Simulation summary

In8P5As3 (P3m1), neutral native In interstitial (In_i), 48-atom cell, μi = μi(pure element); r²SCAN+D3(BJ) (remark: doubtful: it includes the strain energy of another functional's geometry); E_form: 2.5 eV
NaMnCl3 (sodium manganese trichloride) (R-3), neutral native Cl interstitial (Cl_i), 30-atom cell, μi = μi(pure element); DFT-PBEsol; E_form: 0.2 eV
LaPdGaN (P4/nmm), neutral La vacancy defect (VLa), 32-atom cell, μi = μi(pure element); DFT-HSE06 (remark: doubtful: it includes the strain energy of another functional's geometry); E_form: 4.3 eV
W3SnS7Se (P3m1), neutral S vacancy defect (VS) (site 3 of 7), 36-atom cell, μi = μi(pure element); r²SCAN+SOC (remark: doubtful: it includes the strain energy of another functional's geometry); E_form: -1.2 eV
Sc4H11F (Cm), neutral H vacancy (site 7 of 11), 32-atom cell, from the pure elements; DFT-HSE06 (remark: doubtful: it includes the strain energy of another functional's geometry); E_form: 0.4 eV
Sc2Se3 (scandium(III) selenide) (C2/c), neutral native Se interstitial (Se_i), Se-rich limit, 30-atom supercell; r²SCAN+rVV10 (remark: doubtful: it includes the strain energy of another functional's geometry); E_form: 1.2 eV
Sr2Pd4P3Sb (P-4m2), neutral H interstitial (H_i), 30-atom cell, μi = μi(pure element); DFT-HSE06 (remark: doubtful: it includes the strain energy of another functional's geometry); E_form: 0.2 eV
Ta6CoSn2 (P31m), neutral Ta-on-Sn antisite, 27-atom cell, from the pure elements; MACE-MPA-0 (machine-learned potential); E_form: 0.6 eV
ZrFe4P2 (P4_2/mnm), neutral P vacancy defect (VP), 28-atom cell, μi = μi(pure element); DFT-HSE06 (remark: doubtful: it includes the strain energy of another functional's geometry); E_form: 2.8 eV
InGa5Al2N8 (C222), neutral Ga antisite on the Al site (GaAl), 32-atom cell, μi = μi(pure element); r²SCAN+rVV10; E_form: 1.9 eV
Zn7Se5Te2 (R3m), neutral Li interstitial (Li_i), 42-atom cell, μi = μi(pure element); DFT-PBEsol; E_form: 0.3 eV
Ga6N5Sb (Pm), neutral N vacancy (site 5 of 5), 24-atom cell, from the pure elements; DFT-HSE06 (remark: doubtful: it includes the strain energy of another functional's geometry); E_form: 1.9 eV
AgNO3 (silver nitrate) (R-3c), neutral N vacancy defect (VN), 30-atom cell, μi = μi(pure element); DFT-PBEsol; E_form: 2.5 eV
MgZr2Pt2 (P4/mbm), neutral H interstitial (H_i), 30-atom cell, μi = μi(pure element); DFT-HSE06 (remark: doubtful: it includes the strain energy of another functional's geometry); E_form: -0.5 eV
ScIn2Al3N6 (Cm), neutral Al antisite on the In site (AlIn) (site 1 of 2), 36-atom cell, μi = μi(pure element); SevenNet-l3i5 (machine-learned potential); E_form: -3.0 eV
K4PbF6 (R-3c), neutral Cu interstitial (Cu_i), 44-atom cell, μi = μi(pure element); DFT-PBEsol (remark: doubtful: the cell, or its vacuum, may be too small for this result); E_form: 2.7 eV
Zn3Al (P4/mmm), neutral Zn vacancy defect (VZn) (next to 4 Al and 8 Zn), Al-rich limit, 32-atom supercell; DFT-PBEsol (remark: doubtful); E_form: 0.4 eV
In5S7 (C2/m), neutral S vacancy defect (VS) (site 1 of 4), S-rich limit, 36-atom supercell; DFT-HSE06 (remark: doubtful: it includes the strain energy of another functional's geometry); E_form: 1.9 eV
RuRhAl12 (Amm2), neutral N interstitial, 28-atom cell, from the pure elements; BEEF-vdW (remark: doubtful: it includes the strain energy of another functional's geometry); E_form: -1.3 eV
Ba2IrO6 (P6_3mc), neutral Ir vacancy defect (VIr), 54-atom cell, μi = μi(pure element); PET-OMAD-S (machine-learned potential); E_form: 10.3 eV
Y3GeTe2 (Immm), neutral Y vacancy (site 2 of 2), 30-atom cell, from the pure elements; DFT-HSE06 (remark: doubtful: it includes the strain energy of another functional's geometry); E_form: 2.7 eV
BaNiCu2 (R3m), neutral Cu vacancy defect (VCu) (site 2 of 2), 32-atom cell, μi = μi(pure element); r²SCAN+rVV10; E_form: 1.0 eV
Ba2Au3Zn4Sn (P-4m2), neutral C interstitial (C_i), 30-atom cell, μi = μi(pure element); DFT-PBEsol (remark: doubtful: it relaxed to a cell whose proportions differ from the given one's by over 8%); E_form: 2.7 eV
Ba2CaPt7Al2 (R-3m), neutral Al vacancy defect (VAl), 48-atom cell, μi = μi(pure element); DFT-HSE06 (remark: doubtful: it includes the strain energy of another functional's geometry); E_form: 2.9 eV
CdZn7SeTe7 (Pm), neutral H interstitial (H_i), 32-atom cell, μi = μi(pure element); SG4 (remark: doubtful: it includes the strain energy of another functional's geometry); E_form: 1.8 eV
MgY2ZrO6 (P2_1/c), neutral O vacancy defect (VO) (site 3 of 3), 40-atom cell, μi = μi(pure element); DFT (LDA) (remark: doubtful: it includes the strain energy of another functional's geometry); E_form: 7.2 eV
Sr2PtPd3Ga4 (P-4m2), neutral Pd vacancy defect (VPd) (4-fold site), 30-atom cell, μi = μi(pure element); TPSS (remark: doubtful: it includes the strain energy of another functional's geometry); E_form: 1.1 eV
Nb3Mn8Si (P3m1), neutral Nb vacancy defect (VNb) (next to 12 Mn and 4 Nb), 36-atom cell, μi = μi(pure element); r²SCAN+rVV10 (remark: doubtful); E_form: 3.9 eV
NaAgCl6 (P-1), neutral Na interstitial, 32-atom cell, from the pure elements; PET-OMat-S+D3(BJ) (machine-learned potential); E_form: -3.6 eV
Nb2CSSe, neutral Nb vacancy defect (VNb) (6-fold site) in a sheet, 35-atom cell, μi = μi(pure element); DFT-r2SCAN; E_form: 6.0 eV
ScRuPtSn (I-4m2), neutral Ru antisite on the Sc site (RuSc), 32-atom cell, μi = μi(pure element); DFT-PBEsol; E_form: 3.1 eV
Ca4GeSe5 (I4), neutral F interstitial (F_i), 30-atom cell, μi = μi(pure element); DFT-PBEsol; E_form: -2.4 eV